| Compound | Symmetry | System | Method | Remark | DOS near EF (about ±0.2 eV) [states/eV per atom] |
|---|---|---|---|---|---|
| monoclinic tantalum tin telluride (TaSnTe4) | P2/m, #10 | - | r2SCAN | - | 0.452 |
| (001) tetragonal Ti3CN2 surface | I4/mmm, #139 | t_film = 12.7 Å | LDA | - | 0.358 |
| rhombohedral Sc2SeTe2 | R-3m, #166 | - | LDA (VWN) | - | 0.134 |
| trigonal barium cadmium antimonide (BaCd2Sb2) | P-3m1, #164 | - | PBEsol | doubtful | 0.035 |